Calculated properties

Measurements on Al (Fm-3m) find a mean surface energy of 1.08 J/m² (solid at melting point). PET-OMAD-S (machine-learned potential) gives a (10-10) slab of dhcp Al (No. 194) (12.4 Å thick film) a surface formation energy of 0.96 J/m^2.
PBEsol gives the (010) surface of ThReB4 (Cmmm) (14.3 Å film) a surface formation energy of 2.57 J/m^2.
PBEsol predicts that a (11-20) slab of Ti4HgPbC2 (titanium mercury lead carbide) (No. 187) (4.7 Å thick film) has a surface formation energy of 2.15 J/m^2.
PBE predicts that the (100) surface of WMoSi4 (C2/m) (3.9 Å film) (remark: doubtful: it includes the strain energy of another functional's geometry) has a surface formation energy of 2.41 J/m^2.
PBE predicts that a (001) slab of epsilon-FeSi-type NiSi (8.9 Å thick film) (remark: doubtful: it includes the strain energy of another functional's geometry) has a surface formation energy of 0.77 J/m^2.
PBE gives a (11-20) slab of CuPt-ordered InAs0.5Sb0.5 (No. 160) (4.5 Å thick film) a surface formation energy of 0.30 J/m^2.
PBE predicts that a (001) slab of NaCl-type SeSn (15.1 Å thick film) has a surface formation energy of 0.17 J/m^2.
PBE gives the (100) surface of TiGeSi (Fdd2) (6.1 Å film) (remark: doubtful: it includes the strain energy of another functional's geometry) a surface formation energy of 1.77 J/m^2.
PET-OMat-S (machine-learned potential) gives the (010) surface of AlBN2 (Pmc21) (10.1 Å film) a surface formation energy of 2.76 J/m^2.
Measurements on MgO (Fm-3m) find a mean surface energy of 1 J/m² (298 K). PBE predicts that a (0001) slab of h-MgO (12.7 Å thick film) has a surface formation energy of 0.78 J/m^2.
PBE predicts that the (11-20) surface of HfZrN2 (P-6m2) (9.4 Å film) (remark: doubtful: it includes the strain energy of another functional's geometry) has a surface formation energy of 2.50 J/m^2.
r²SCAN+D3(BJ) gives the (001) surface of rock-salt CsCl (Fm-3m) (10.3 Å film) a surface formation energy of 0.15 J/m^2.
r²SCAN+D3(BJ)-ATM gives a (10-10) slab of Pd3CuSn4 intermetallic (No. 164) (3.6 Å thick film) a surface formation energy of 1.07 J/m^2.
LDA gives the (100) surface of Mn2Fe3 (C2/m) (6.9 Å film) (remark: doubtful) a surface formation energy of 3.79 J/m^2.
optB88-vdW predicts that the (100) surface of NdRh2Si2 (I4/mmm) (6.1 Å film) (remark: doubtful: it includes the strain energy of another functional's geometry) has a surface formation energy of 1.97 J/m^2.
MACE-MPA-0 (machine-learned potential) gives the (100) surface of tetragonal SrTiO3 (I4/mcm) (8.2 Å film) (remark: doubtful: the cells may differ in a second way, such as a distortion that only some of them made, so their differences needn't come from the stated change) a surface formation energy of 0.96 J/m^2.
In the lab, TiC (Fm-3m) shows a mean surface energy of 1.19 J/m² (face). LDA gives the (110) surface of zinc-blende TiC (F-43m) (10.0 Å film) (remark: doubtful: it includes the strain energy of another functional's geometry) a surface formation energy of 2.20 J/m^2.
PBE gives a (010) slab of ordered Zr0.5Ti0.5Si2 (No. 38) (3.6 Å thick film) a surface formation energy of 1.93 J/m^2.
EAM (force field) gives a (11-20) slab of NiFe intermetallic (No. 187) (3.7 Å thick film) a surface formation energy of 1.85 J/m^2.
LDA predicts that a (10-10) slab of AgCu2 intermetallic (No. 164) (9.3 Å thick film) (remark: doubtful: it includes the strain energy of another functional's geometry) has a surface formation energy of 1.44 J/m^2.
r²SCAN gives a (10-10) slab of wurtzite HgTe (4.0 Å thick film) a surface formation energy of 0.12 J/m^2.
PBE predicts that a (110) slab of cubic GaSb (8.8 Å thick film) has a surface formation energy of 0.44 J/m^2.
PBEsol gives a (10-10) slab of FeSb (iron antimonide) (No. 194) (10.3 Å thick film) a surface formation energy of 1.40 J/m^2.
PBEsol predicts that a (100) slab of As3BIn2 (No. 44) (3.9 Å thick film) has a surface formation energy of 0.41 J/m^2.